Calculated properties

## Ni3Sb [Pm-3m], (111) surface, 8.5 Å film
DFT-PBEsol results
surface energy: 1.3 J m-2

## Ni<sub>3</sub>Cu<sub>3</sub>Al<sub>2</sub> intermetallic [P3m1]
DFT (LDA) results
N(E) within ~0.4 eV of E<sub>F</sub>: 0.832 states/eV per atom
electron spin polarization in an energy window around E<sub>F</sub>: -29.60 %
highest spin moment of any atom: 0.541 μ_B

## Rb2NiS2, (010) film, about 11 Å thick (on the ordered crystal's own axes), with Te for the outermost S
SOGGA results
vacuum work function: 3.7 eV

## ScPtGa [P-6m2]
r2SCAN+rVV10 results
N(E) within ~0.4 eV of E<sub>F</sub>: 0.536 states/eV per atom

## AgIn intermetallic [P6/mmm], neutral silver-on-indium antisite defect (site 1 of 2), simulation box of 36 atoms
hybrid DFT (HSE06) results
N(E) within ~0.4 eV of E<sub>F</sub>: 0.312 states/eV per atom

## Mg<sub>3</sub>La<sub>4</sub>Ag intermetallic [P4/mmm], substitutional palladium impurity at the silver site, 1 of 4 replaced
DFT (r2SCAN) results
N(E) within ~0.4 eV of E<sub>F</sub>: 0.947 states/eV per atom

## Al<sub>3</sub>In<sub>2</sub>P<sub>2</sub>As<sub>3</sub> (100) surface [C2], 9.1-Å-thick slab
hybrid DFT (HSE06) results
calculated E<sub>g</sub>^dir: 1.764 eV

## CaPtAl2 [R3m]
DFT-PBEsol results
N(E) within ~0.4 eV of E<sub>F</sub>: 0.412 states/eV per atom

## Pb<sub>4</sub>STe<sub>2</sub>Se [C2/m]
hybrid DFT (HSE06) results
average bond length from Te to its 6 closest atoms: 3.232 Å

## In7GaSe4S4 [P1]
r2SCAN+D4 results
calculated widest DOS gap near the Fermi level E<sub>F</sub>: 1.085 eV
calculated energy of the lowest unoccupied state relative to the highest occupied state: 1.085 eV

## Sr2CdO3 [Immm]
MACE-MPA-0 (machine-learned potential) results
Hill shear modulus: 47.60 GPa
Hill-averaged Young's modulus: 121.8 GPa
isotropic Poisson ratio (VRH): 0.279
polycrystalline longitudinal sound velocity: 5.186 km s⁻¹
polycrystalline shear wave velocity: 2.872 km s⁻¹
Debye temperature (elastic): 377.3 K

## barium iron rhodium phosphide (BaFeRhP<sub>2</sub>) [I-4m2], neutral iron-on-rhodium antisite defect, simulation box of 25 atoms
DFT-PBEsol results
N(E) within ~0.4 eV of E<sub>F</sub>: 0.478 states/eV per atom